Relaxed structures from a DFT study of Al on Zr's site at the prismatic ⟨a⟩ edge dislocation in Zr (P63/mmc)

They can include metastable forms and reference structures, such as a clean host or a free molecule. Learned potentials proposed many of the starting structures, and made any amorphous part.

The defect in the dipole's cell (AlZr647), relaxed in PBEsol with the first 414 atoms held:
648
Lattice="42.8226 0 0 1.4974 33.2304 0 0 0 10.2462" pbc="T T T"
Zr 35.514 1.585 0.002
Zr 22.397 1.718 0.001
Zr 38.797 1.658 0.001
Zr 19.105 1.843 0.001
Zr 42.098 1.768 0.001
Zr 2.595 1.905 0.001
Zr 5.899 1.98 0.001
Zr 9.207 1.999 0
Zr 12.515 1.992 0
Zr 15.815 1.95 0.001
Zr 27.325 4.314 0.002
Zr 30.59 4.271 0.002
Zr 33.858 4.281 0.002
Zr 37.131 4.336 0.002
Zr 24.057 4.397 0.002
Zr 40.414 4.427 0.001
Zr 20.778 4.509 0.001
Zr 0.894 4.551 0.001
Zr 17.471 4.646 0.001
Zr 4.231 4.682 0.001
Zr 7.544 4.727 0
Zr 10.853 4.735 0
Zr 14.162 4.714 0.001
Zr 28.981 7.032 0.002
Zr 32.212 7.011 0.002
Zr 35.45 7.041 0.002
Zr 25.745 7.098 0.002
Zr 38.702 7.116 0.001
Zr 22.488 7.199 0.002
Zr 41.988 7.227 0.001
Zr 19.185 7.325 0.002
Zr 2.51 7.369 0
Zr 5.886 7.537 -0.001
Zr 15.815 7.493 0.002
Zr 9.193 7.571 0
Zr 12.492 7.559 0
Zr 27.467 9.833 0.002
Zr 30.615 9.784 0.002
Zr 33.768 9.786 0.002
Zr 36.917 9.84 0.002
Zr 24.33 9.92 0.002
Zr 40.05 9.937 0.001
Zr 21.213 10.041 0.002
Zr 43.151 10.082 0
Zr 18.153 10.219 0.001
Zr 3.355 10.304 0
Zr 6.324 10.525 0
Zr 15.158 10.459 0
Zr 9.267 10.57 -0.001
Zr 12.204 10.558 0.001
Zr 41.447 12.831 0.001
Zr 1.659 13.036 0
Zr 19.847 12.976 0.001
Zr 4.687 13.236 0
Zr 16.818 13.181 0.001
Zr 7.727 13.33 0
Zr 10.751 13.344 0
Zr 13.777 13.309 0.001
Zr 42.86 15.772 0.001
Zr 18.414 15.911 0.001
Zr 3.085 15.954 0
Zr 15.351 16.044 0
Zr 6.154 16.076 0
Zr 9.221 16.135 0
Zr 12.281 16.124 0
Zr 1.485 18.677 0.001
Zr 4.565 18.797 0
Zr 16.923 18.771 0
Zr 7.654 18.88 0
Zr 10.747 18.906 0
Zr 13.839 18.861 0
Zr 2.952 21.513 0.001
Zr 6.061 21.604 0
Zr 12.302 21.647 0
Zr 15.416 21.59 0
Zr 9.18 21.653 0
Zr 1.312 24.213 0.001
Zr 4.434 24.31 0.001
Zr 17.028 24.303 0
Zr 7.579 24.374 0
Zr 10.735 24.395 0
Zr 13.888 24.37 0
Zr 2.624 26.989 0.001
Zr 5.873 27.066 0.001
Zr 9.109 27.109 0
Zr 12.341 27.111 0
Zr 15.57 27.069 0
Zr 43.692 29.613 0.001
Zr 4.163 29.723 0.001
Zr 17.263 29.738 0
Zr 7.441 29.791 0
Zr 10.717 29.817 0
Zr 13.992 29.8 0
Zr 41.984 32.232 0.001
Zr 22.217 32.285 0.001
Zr 2.478 32.367 0.001
Zr 18.929 32.405 0.001
Zr 5.774 32.464 0.001
Zr 9.064 32.509 0
Zr 12.359 32.514 0
Zr 15.648 32.483 0.001
Zr 37.167 0.782 2.563
Zr 20.722 0.927 2.562
Zr 40.465 0.885 2.563
Zr 0.959 1.019 2.562
Zr 17.437 1.04 2.562
Zr 4.252 1.104 2.562
Zr 7.548 1.144 2.562
Zr 10.858 1.146 2.562
Zr 14.158 1.115 2.562
Zr 28.945 3.427 2.563
Zr 32.221 3.416 2.563
Zr 35.497 3.45 2.563
Zr 25.674 3.481 2.563
Zr 38.778 3.525 2.563
Zr 22.4 3.577 2.563
Zr 42.074 3.641 2.563
Zr 19.111 3.702 2.562
Zr 2.565 3.772 2.562
Zr 5.868 3.815 2.562
Zr 9.192 3.811 2.562
Zr 12.52 3.81 2.562
Zr 15.829 3.793 2.562
Zr 30.59 6.118 2.563
Zr 33.822 6.127 2.563
Zr 24.126 6.227 2.563
Zr 27.36 6.154 2.563
Zr 37.06 6.177 2.563
Zr 20.871 6.325 2.563
Zr 40.314 6.259 2.563
Zr 0.78 6.364 2.562
Zr 4.149 6.444 2.561
Zr 7.514 6.436 2.561
Zr 10.855 6.436 2.562
Zr 14.204 6.439 2.563
Zr 17.565 6.43 2.563
Zr 32.183 8.837 2.564
Zr 25.886 8.916 2.563
Zr 29.029 8.854 2.564
Zr 35.339 8.866 2.564
Zr 38.481 8.937 2.563
Zr 22.765 9.011 2.563
Zr 41.598 9.038 2.562
Zr 19.672 9.122 2.563
Zr 1.852 9.156 2.561
Zr 7.788 9.242 2.561
Zr 10.742 9.245 2.56
Zr 13.693 9.245 2.559
Zr 4.849 9.253 2.56
Zr 16.643 9.253 2.563
Zr 36.851 11.641 2.563
Zr 39.957 11.738 2.563
Zr 21.299 11.835 2.563
Zr 43.042 11.869 2.562
Zr 3.256 12.031 2.561
Zr 18.245 11.991 2.562
Zr 6.252 12.135 2.561
Zr 9.245 12.12 2.561
Zr 12.247 12.128 2.562
Zr 15.234 12.129 2.562
Zr 41.419 14.58 2.563
Zr 19.847 14.716 2.562
Zr 1.649 14.751 2.562
Zr 4.686 14.91 2.562
Zr 16.806 14.877 2.562
Zr 7.721 14.977 2.562
Zr 10.741 14.984 2.562
Zr 13.764 14.97 2.562
Zr 42.862 17.494 2.562
Zr 18.396 17.64 2.562
Zr 3.083 17.668 2.562
Zr 6.146 17.778 2.561
Zr 9.209 17.829 2.561
Zr 12.265 17.821 2.561
Zr 15.333 17.754 2.562
Zr 1.455 20.429 2.563
Zr 16.929 20.532 2.562
Zr 4.534 20.555 2.562
Zr 7.631 20.631 2.562
Zr 13.832 20.615 2.561
Zr 10.731 20.654 2.562
Zr 2.863 23.314 2.562
Zr 6 23.404 2.562
Zr 12.303 23.443 2.561
Zr 15.45 23.387 2.561
Zr 9.15 23.45 2.561
Zr 43.78 26.027 2.563
Zr 4.234 26.131 2.562
Zr 17.187 26.119 2.561
Zr 7.483 26.199 2.562
Zr 10.718 26.221 2.562
Zr 13.95 26.192 2.561
Zr 42.052 28.706 2.563
Zr 2.528 28.824 2.562
Zr 18.88 28.819 2.561
Zr 5.808 28.908 2.562
Zr 15.611 28.906 2.561
Zr 9.079 28.956 2.562
Zr 12.346 28.957 2.561
Zr 40.349 31.346 2.563
Zr 20.542 31.496 2.562
Zr 43.67 31.486 2.562
Zr 4.143 31.59 2.562
Zr 17.265 31.596 2.562
Zr 7.425 31.656 2.562
Zr 10.708 31.683 2.562
Zr 13.991 31.662 2.562
Zr 35.515 1.585 5.125
Zr 22.397 1.718 5.124
Zr 38.797 1.658 5.125
Zr 19.105 1.843 5.124
Zr 42.098 1.768 5.124
Zr 2.595 1.905 5.124
Zr 5.899 1.98 5.124
Zr 9.207 1.999 5.123
Zr 12.515 1.992 5.123
Zr 15.815 1.95 5.124
Zr 27.325 4.314 5.125
Zr 30.59 4.271 5.125
Zr 33.857 4.28 5.125
Zr 37.131 4.336 5.125
Zr 24.057 4.397 5.125
Zr 40.414 4.427 5.124
Zr 20.778 4.509 5.124
Zr 0.894 4.551 5.124
Zr 17.471 4.646 5.124
Zr 4.231 4.682 5.124
Zr 7.544 4.728 5.123
Zr 10.853 4.735 5.123
Zr 14.162 4.714 5.124
Zr 28.981 7.032 5.125
Zr 32.212 7.011 5.125
Zr 35.45 7.041 5.125
Zr 25.745 7.098 5.125
Zr 38.702 7.116 5.125
Zr 22.489 7.199 5.125
Zr 41.988 7.227 5.124
Zr 19.185 7.325 5.125
Zr 2.51 7.369 5.123
Zr 5.886 7.537 5.122
Zr 15.815 7.493 5.125
Zr 9.193 7.571 5.123
Zr 12.492 7.559 5.123
Zr 27.467 9.833 5.125
Zr 30.615 9.784 5.125
Zr 33.768 9.786 5.125
Zr 36.917 9.84 5.125
Zr 24.33 9.92 5.125
Zr 40.05 9.937 5.124
Zr 21.213 10.041 5.125
Zr 43.151 10.082 5.123
Zr 18.153 10.219 5.124
Zr 3.355 10.304 5.123
Zr 6.324 10.525 5.123
Zr 15.158 10.459 5.123
Zr 9.267 10.57 5.123
Zr 12.204 10.558 5.124
Zr 41.447 12.831 5.124
Zr 1.659 13.036 5.123
Zr 19.847 12.975 5.125
Zr 4.687 13.236 5.123
Zr 16.818 13.181 5.124
Zr 7.727 13.33 5.123
Zr 10.75 13.344 5.123
Zr 13.776 13.309 5.124
Zr 42.86 15.772 5.124
Zr 18.414 15.911 5.124
Zr 3.085 15.954 5.123
Zr 15.351 16.044 5.124
Zr 6.154 16.076 5.123
Zr 9.221 16.135 5.123
Zr 12.281 16.124 5.123
Zr 1.485 18.677 5.124
Zr 4.565 18.797 5.123
Zr 16.923 18.771 5.124
Zr 7.654 18.88 5.123
Zr 10.747 18.906 5.123
Zr 13.839 18.861 5.123
Zr 2.952 21.513 5.124
Zr 6.061 21.604 5.123
Zr 12.302 21.647 5.123
Zr 15.416 21.59 5.123
Zr 9.18 21.653 5.123
Zr 1.312 24.213 5.125
Zr 4.434 24.31 5.124
Zr 17.028 24.303 5.123
Zr 7.579 24.374 5.123
Zr 10.735 24.395 5.123
Zr 13.888 24.37 5.123
Zr 2.624 26.989 5.124
Zr 5.873 27.066 5.124
Zr 9.109 27.109 5.123
Zr 12.341 27.111 5.123
Zr 15.57 27.069 5.123
Zr 43.693 29.613 5.124
Zr 4.163 29.723 5.124
Zr 17.263 29.738 5.123
Zr 7.441 29.791 5.123
Zr 10.717 29.817 5.123
Zr 13.992 29.8 5.123
Zr 41.984 32.232 5.124
Zr 22.217 32.285 5.124
Zr 2.478 32.367 5.124
Zr 18.929 32.405 5.124
Zr 5.774 32.464 5.124
Zr 9.064 32.509 5.124
Zr 12.359 32.514 5.123
Zr 15.648 32.483 5.124
Zr 37.167 0.782 7.686
Zr 20.722 0.927 7.685
Zr 40.465 0.885 7.686
Zr 0.959 1.019 7.685
Zr 17.437 1.04 7.685
Zr 4.252 1.104 7.685
Zr 7.547 1.144 7.685
Zr 10.857 1.146 7.685
Zr 14.158 1.115 7.685
Zr 28.945 3.427 7.686
Zr 32.221 3.416 7.686
Zr 35.497 3.45 7.686
Zr 25.674 3.481 7.686
Zr 38.778 3.526 7.686
Zr 22.4 3.577 7.686
Zr 42.074 3.641 7.686
Zr 19.111 3.702 7.685
Zr 2.565 3.772 7.686
Zr 5.868 3.815 7.685
Zr 9.192 3.811 7.685
Zr 12.52 3.81 7.685
Zr 15.829 3.793 7.685
Zr 30.59 6.118 7.686
Zr 33.822 6.127 7.686
Zr 24.126 6.227 7.686
Zr 27.36 6.154 7.686
Zr 37.06 6.177 7.686
Zr 20.871 6.325 7.686
Zr 40.314 6.259 7.686
Zr 0.78 6.364 7.685
Zr 4.149 6.444 7.684
Zr 7.513 6.436 7.684
Zr 10.855 6.436 7.685
Zr 14.203 6.439 7.686
Zr 17.565 6.43 7.686
Zr 32.183 8.837 7.687
Zr 25.886 8.916 7.686
Zr 29.029 8.854 7.687
Zr 35.339 8.866 7.687
Zr 38.481 8.937 7.686
Zr 22.765 9.011 7.686
Zr 41.598 9.038 7.685
Zr 19.672 9.122 7.686
Zr 1.852 9.156 7.684
Zr 7.788 9.242 7.684
Zr 10.742 9.245 7.683
Zr 13.693 9.245 7.682
Zr 4.849 9.253 7.683
Zr 16.643 9.253 7.686
Zr 36.851 11.641 7.686
Zr 39.957 11.738 7.686
Zr 21.299 11.835 7.686
Zr 43.042 11.869 7.685
Zr 3.256 12.031 7.684
Zr 18.245 11.991 7.685
Zr 6.252 12.135 7.684
Zr 9.245 12.12 7.684
Zr 12.247 12.129 7.685
Zr 15.234 12.129 7.685
Zr 41.419 14.58 7.686
Zr 19.847 14.716 7.685
Zr 1.649 14.751 7.685
Zr 4.686 14.91 7.685
Zr 16.806 14.877 7.685
Zr 7.721 14.977 7.685
Zr 10.741 14.984 7.685
Zr 13.764 14.969 7.685
Zr 42.862 17.494 7.685
Zr 18.396 17.64 7.685
Zr 3.083 17.668 7.685
Zr 6.146 17.778 7.684
Zr 9.209 17.829 7.684
Zr 12.265 17.821 7.684
Zr 15.333 17.754 7.685
Zr 1.455 20.429 7.686
Zr 16.929 20.532 7.684
Zr 4.534 20.555 7.685
Zr 7.631 20.631 7.685
Zr 13.832 20.615 7.684
Zr 10.731 20.654 7.685
Zr 2.863 23.314 7.685
Zr 6 23.404 7.685
Zr 12.303 23.443 7.684
Zr 15.45 23.387 7.684
Zr 9.15 23.45 7.684
Zr 43.78 26.027 7.686
Zr 4.234 26.131 7.685
Zr 17.187 26.119 7.684
Zr 7.483 26.199 7.685
Zr 10.719 26.221 7.684
Zr 13.95 26.192 7.684
Zr 42.052 28.706 7.686
Zr 2.528 28.824 7.685
Zr 18.88 28.819 7.685
Zr 5.808 28.908 7.685
Zr 15.611 28.906 7.684
Zr 9.079 28.956 7.684
Zr 12.346 28.957 7.685
Zr 40.349 31.346 7.686
Zr 20.542 31.496 7.685
Zr 43.67 31.486 7.686
Zr 4.143 31.59 7.685
Zr 17.265 31.596 7.685
Zr 7.425 31.656 7.685
Zr 10.708 31.683 7.685
Zr 13.991 31.662 7.685
Zr 32.231 1.546 0.002
Zr 25.674 1.62 0.001
Zr 28.948 1.56 0.001
Zr 29.077 12.608 0.002
Zr 32.178 12.576 0.002
Zr 35.278 12.613 0.002
Zr 25.981 12.688 0.002
Zr 38.374 12.693 0.002
Zr 22.894 12.796 0.001
Zr 30.638 15.403 0.002
Zr 27.575 15.47 0
Zr 36.761 15.464 0.004
Zr 24.5 15.561 0.003
Zr 39.819 15.588 0.003
Zr 21.459 15.732 0.001
Zr 29.138 18.259 0.011
Zr 32.15 18.253 0.011
Zr 38.216 18.342 0.002
Zr 23.049 18.489 -0.001
Zr 41.252 18.514 0
Zr 19.997 18.652 0
Zr 36.635 21.09 0.002
Zr 42.686 21.391 0.003
Zr 18.517 21.498 0
Zr 26.279 23.961 0.019
Zr 35.038 23.996 0.023
Zr 37.999 23.972 0.02
Zr 23.246 24.095 0.005
Zr 41.03 24.099 0.003
Zr 20.153 24.205 0.001
Zr 25.389 26.78 0
Zr 28.778 26.756 0.012
Zr 32.114 26.759 0.007
Zr 35.478 26.792 0.001
Zr 38.837 26.783 0
Zr 22.067 26.892 0.002
Zr 42.171 26.884 0.004
Zr 18.807 26.99 0.001
Zr 27.123 29.41 0.003
Zr 33.76 29.398 0.004
Zr 37.091 29.417 0.001
Zr 23.832 29.506 0
Zr 40.383 29.48 0
Zr 20.539 29.638 0.001
Zr 28.788 32.1 0.001
Zr 32.089 32.075 0.001
Zr 35.396 32.083 0.002
Zr 38.691 32.142 0.001
Zr 25.508 32.168 0.001
Zr 30.642 21.17 0.088
Zr 27.292 0.736 2.563
Zr 30.579 0.712 2.563
Zr 33.875 0.725 2.563
Zr 24.012 0.808 2.562
Zr 27.495 11.635 2.563
Zr 30.61 11.584 2.563
Zr 33.733 11.587 2.563
Zr 24.392 11.722 2.563
Zr 32.161 14.331 2.563
Zr 29.066 14.37 2.563
Zr 35.249 14.373 2.563
Zr 25.986 14.456 2.562
Zr 38.34 14.454 2.563
Zr 22.903 14.557 2.562
Zr 30.62 17.126 2.562
Zr 33.68 17.111 2.563
Zr 27.549 17.191 2.562
Zr 36.751 17.185 2.563
Zr 24.479 17.299 2.562
Zr 39.817 17.313 2.563
Zr 21.436 17.475 2.562
Zr 32.136 19.945 2.563
Zr 35.16 19.91 2.562
Zr 26.071 20.022 2.562
Zr 29.118 19.97 2.563
Zr 38.202 20.04 2.563
Zr 23.051 20.233 2.561
Zr 41.228 20.244 2.563
Zr 20.009 20.414 2.562
Zr 27.81 22.73 2.563
Al 30.642 22.737 2.562
Zr 33.473 22.679 2.563
Zr 36.476 22.749 2.564
Zr 24.781 22.984 2.562
Zr 39.5 22.974 2.564
Zr 21.714 23.167 2.561
Zr 42.564 23.182 2.563
Zr 18.591 23.296 2.561
Zr 30.49 25.63 2.563
Zr 27.127 25.721 2.562
Zr 33.809 25.695 2.564
Zr 37.097 25.73 2.564
Zr 23.761 25.893 2.561
Zr 40.456 25.891 2.564
Zr 20.453 26.014 2.561
Zr 28.795 28.5 2.563
Zr 32.084 28.487 2.563
Zr 35.417 28.523 2.563
Zr 25.473 28.57 2.562
Zr 38.727 28.566 2.563
Zr 22.16 28.708 2.562
Zr 30.429 31.226 2.563
Zr 33.733 31.229 2.563
Zr 27.133 31.262 2.563
Zr 37.05 31.264 2.563
Zr 23.837 31.37 2.562
Zr 30.643 21.171 5.038
Zr 32.231 1.546 5.125
Zr 25.674 1.62 5.125
Zr 28.948 1.56 5.125
Zr 29.077 12.608 5.124
Zr 32.178 12.576 5.124
Zr 35.278 12.613 5.124
Zr 25.981 12.688 5.124
Zr 38.374 12.693 5.125
Zr 22.894 12.796 5.125
Zr 30.638 15.403 5.123
Zr 33.688 15.41 5.127
Zr 27.575 15.47 5.125
Zr 36.761 15.464 5.123
Zr 24.5 15.56 5.122
Zr 39.819 15.588 5.124
Zr 21.459 15.731 5.123
Zr 35.182 18.236 5.127
Zr 26.078 18.311 5.126
Zr 29.138 18.258 5.113
Zr 32.15 18.252 5.115
Zr 38.216 18.342 5.124
Zr 23.049 18.489 5.125
Zr 41.252 18.514 5.125
Zr 19.997 18.652 5.124
Zr 27.633 21.043 5.135
Zr 33.665 21.065 5.126
Zr 36.635 21.09 5.125
Zr 24.645 21.215 5.129
Zr 39.637 21.23 5.131
Zr 21.603 21.378 5.125
Zr 42.686 21.391 5.124
Zr 18.517 21.499 5.123
Zr 29.185 23.947 5.148
Zr 32.12 23.948 5.131
Zr 26.28 23.961 5.105
Zr 35.039 23.996 5.107
Zr 38 23.972 5.109
Zr 23.246 24.095 5.118
Zr 41.03 24.098 5.125
Zr 20.153 24.205 5.122
Zr 25.389 26.779 5.124
Zr 28.778 26.756 5.112
Zr 32.113 26.76 5.118
Zr 35.477 26.792 5.126
Zr 38.837 26.782 5.128
Zr 22.067 26.892 5.122
Zr 42.172 26.884 5.123
Zr 18.807 26.99 5.122
Zr 27.123 29.41 5.122
Zr 30.433 29.408 5.128
Zr 33.76 29.398 5.121
Zr 37.091 29.417 5.124
Zr 23.832 29.505 5.124
Zr 40.384 29.48 5.126
Zr 20.539 29.638 5.123
Zr 28.788 32.1 5.124
Zr 32.088 32.075 5.125
Zr 35.396 32.082 5.124
Zr 38.691 32.142 5.125
Zr 25.508 32.168 5.124
Zr 27.291 0.733 7.686
Zr 30.582 0.709 7.686
Zr 33.876 0.722 7.686
Zr 24.012 0.806 7.685
Zr 27.493 11.632 7.686
Zr 30.61 11.58 7.686
Zr 33.734 11.585 7.686
Zr 24.391 11.721 7.686
Zr 32.16 14.326 7.686
Zr 29.065 14.363 7.686
Zr 35.253 14.371 7.686
Zr 25.983 14.452 7.685
Zr 38.341 14.453 7.686
Zr 22.903 14.556 7.685
Zr 30.619 17.107 7.686
Zr 33.671 17.116 7.686
Zr 27.561 17.187 7.685
Zr 36.751 17.174 7.686
Zr 24.483 17.288 7.685
Zr 39.817 17.309 7.686
Zr 21.437 17.472 7.685
Zr 29.145 19.911 7.685
Zr 32.114 19.901 7.685
Zr 35.163 19.913 7.686
Zr 26.072 20.017 7.685
Zr 38.206 20.031 7.686
Zr 23.047 20.232 7.685
Zr 41.232 20.247 7.686
Zr 20.008 20.413 7.684
Zr 27.718 22.724 7.686
Zr 30.663 22.655 7.686
Zr 33.599 22.661 7.684
Zr 36.528 22.738 7.687
Zr 24.762 23 7.684
Zr 39.502 22.996 7.687
Zr 21.708 23.174 7.684
Zr 42.564 23.181 7.686
Zr 18.59 23.296 7.684
Zr 27.155 25.695 7.686
Zr 30.47 25.661 7.686
Zr 33.766 25.655 7.687
Zr 37.081 25.708 7.687
Zr 23.746 25.894 7.685
Zr 40.467 25.898 7.686
Zr 20.447 26.017 7.684
Zr 28.781 28.485 7.686
Zr 32.102 28.475 7.686
Zr 35.409 28.506 7.686
Zr 25.473 28.565 7.685
Zr 38.72 28.559 7.686
Zr 22.159 28.707 7.685
Zr 30.429 31.224 7.686
Zr 33.737 31.221 7.686
Zr 27.132 31.258 7.686
Zr 37.048 31.258 7.686
Zr 23.837 31.369 7.685
Zr 33.688 15.411 10.245
Zr 35.182 18.236 10.244
Zr 26.077 18.311 10.245
Zr 27.633 21.043 10.237
Zr 33.665 21.066 10.245
Zr 24.646 21.216 10.24
Zr 39.637 21.229 10.242
Zr 21.602 21.378 10.245
Zr 29.184 23.947 10.224
Zr 32.12 23.946 10.243
Zr 30.432 29.407 10.243
